- the intermediate in the aqueous oxidation of the Si-Si bond of Si(OSiH3)2(SiH3)-SiH3 (a cluster model of silicon under its native oxide) by H2O2, 3 further explicit waters, etchant at 1 mol/L, multistep oxidation; at this point: adduct: B3LYP-D4/C-PCM Si–Si(leaving group) distance 2.361 Å
- monoclinic (P21/c) ZrO2 with Li on 6.25% of the cation sites and compensating vacancies on 4.69% of the O sites, stress-free, one quasi-random Zr30Li2O61 cell: HSE06 (remark: not checked against measurements) calculated band gap (counting any defect levels) 5.25 eV
- amorphous SiO2 with 4.1 OH per 100 Å² of surface, Mo(C6H6)2 adsorbed on a full inhibitor layer of bis(dimethylamino)dimethylsilane (bound by SiMe2(NMe2)2 + H* → SiC4H12N* + C2H7N; 2.1 per nm²), 1.45 nm² of surface per supercell: ωB97M-V//r2SCAN+rVV10 (remark: not checked against measurements; a structure isn't fully relaxed; one patch of a glass that a learned potential made; the slab has a lower form) non-dissociative adsorption energy (negative if bound) -0.83 eV
- cyclo[CH2CH2CH2CH2CH2](ads) on Si-terminated MoSi2(10-11) (hexagonal phase): r2SCAN+rVV10//rev-vdW-DF2 (remark: the same calculation in rev-vdW-DF2 missed its lab check) adsorption energy E_ads (negative = bound) -0.43 eV, E_f (vs. CH4(g), H2(g)) 3.50 eV
- gaseous Hf(NH2)2, name: diamidohafnium: ωB97M-V//ωB97X-D3(BJ) (remark: the spin-orbit correction may lower a closed shell slightly too much) spin multiplicity of the ground state 1
- subsurface interstitial O under the Ta(110) surface, 1.6 O atoms/nm², most stable site up to 2.15 Å deep: rev-vdW-DF2 (remark: this method missed its lab check on pure metals) O incorporation energy referenced to gaseous H2O minus H2 (negative means exothermic) -0.90 eV, ΔE relative to on-surface O 1.81 eV
- gaseous CH2CHO, name: vinoxy radical: B2GP-PLYP-D3(BJ)//ωB97X-D3(BJ) (remark: not checked against measurements) IE_v 10.24 eV, adiabatic ionization energy (rearranged cation) 9.08 eV, EA_v 1.64 eV, anion vertical electron detachment energy (VEDE) 1.96 eV
- amorphous In-Ga-Zn oxide (In:Ga:Zn = 1:3:6), Zn atom (bonded to 4 O; to 5 O without the defect; 2.49 Å from the defect) at an O vacancy (charge 0; the missing O was bonded to 1 Ga and 3 Zn; nearest metals Zn at 2.1 Å, Zn at 2.1 Å, Zn at 2.5 Å, Ga at 2.6 Å and Ga at 3.1 Å): HSE06 on r2SCAN geometries (remark: such values missed their lab check; a learned potential made the glass) ⁶⁷Zn quadrupole coupling C_Q (eQV_zz/h) 27.7 MHz
- an isolated pair of neutral Mg and S atoms, lowest electronic state found, spin-unrestricted: scalar-relativistic r2SCAN N↑ − N↓ at 0.2 Å separation 2, N↑ − N↓ at 0.25 Å separation 2, N↑ − N↓ at 0.35 Å separation 4, N↑ − N↓ at 0.4 Å separation 4, N↑ − N↓ at 0.45 Å separation 0.00, N↑ − N↓ at 0.5 Å separation 0.00
- Ru(0001) (clean surface), F atom (bonded to 2 Ru of the surface) of reacted NF3 (split into N (on Ru) and 3 × F (on Ru)), coverage 0.99 × 10¹⁴ cm⁻²: r2SCAN+rVV10 (remark: other products may be lower) closest F–Ru contact distance to the surface 2.14 Å, longest F–Ru bond length to the surface 2.16 Å, height relative to the topmost heavy atom of the surface before adsorption 1.7 Å
- MoC in P-6m2, Ru interstitial: RPBE on r2SCAN geometries (remark: not checked against measurements) solution energy of Ru relative to bulk Ru 8.76 eV
- WSi2 in I4/mmm, C11b structure, at a fixed hydrostatic pressure of 8 GPa: PBEsol a 3.167 Å, c-axis length 7.745 Å; vs measured: WSi2 (MoSi2 type, I4/mmm) at ambient pressure: a = 3.212, c = 7.835 Å
- SiH3/NiSi(111) with mixed Ni/Si termination: RPBE//rev-vdW-DF2 (remark: the same calculation in rev-vdW-DF2 missed its lab check) E_f (vs. SiH4(g), H2(g)) -0.53 eV
- Cu in Fm-3m, V migration by the vacancy mechanism, path: the lowest for long-range travel, on Cu's site, paired with a vacancy of Cu: RPBE E_m 0.63 eV
- polar orthorhombic (Pca21) Hf0.5Zr0.5O2 with Ti on 6.25% of the cation sites, (001) film at 0% biaxial strain, one quasi-random Hf15Zr15Ti2O64 cell, single domain, axis 1 the long one and 3 along the polarization as counted from fluorite: r2SCAN (remark: not checked against measurements) e33 piezoelectric coefficient -1.86 C/m², e31 piezoelectric coefficient -3.11 C/m², e32 piezoelectric coefficient -2.25 C/m², e15 piezoelectric coefficient -0.55 C/m², e24 piezoelectric coefficient 0.60 C/m²
- CHCCHC(ads) on Rh(111): rev-vdW-DF2 q_ads (Bader) -0.56 e, work function change upon adsorption at one adsorbate per 1.01 nm² -0.56 eV, top harmonic vibrational frequency of the adsorbed species 3052 cm^-1